crystal  symmetry  method  atomic volume [Å³/atom]
InAl6P7 (indium aluminum phosphide)  R3m  r2SCAN  21.2